Calculated properties

clean Pt(111), one impact of a neutral 14.3 eV Xe atom, incident at 45° from the normal, on a line that passes 1.40 Å from Pt at the top and 1.12 Å from Pt at the top, slab at 0 K, depths below the host's highest atom, negative above it by r²SCAN molecular dynamics (remark: one trajectory, not a mean) => depth coordinate of the projectile at time 1.3 fs -4.30 Å, depth coordinate of the projectile at time 16.5 fs -3.80 Å, depth coordinate of the projectile at time 30.6 fs -3.34 Å, depth coordinate of the projectile at time 44.8 fs -2.88 Å, depth coordinate of the projectile at time 59 fs -2.42 Å, depth coordinate of the projectile at time 73.7 fs -1.98 Å
clean W(100), one impact of a neutral 15 eV He atom, incident along the normal, on a line that passes 1.27 Å from W at the top and 1.01 Å from W 1.5 Å below the top, slab at 0 K, depths below the host's highest atom, negative above it by r²SCAN molecular dynamics (remark: one trajectory, not a mean) => depth coordinate of the projectile at time 17.3 fs 0.41 Å, depth coordinate of the projectile at time 23.8 fs -0.71 Å, depth coordinate of the projectile at time 29.1 fs -1.94 Å, depth coordinate of the projectile at time 31.6 fs -2.56 Å, depth coordinate of the projectile at time 36.7 fs -3.79 Å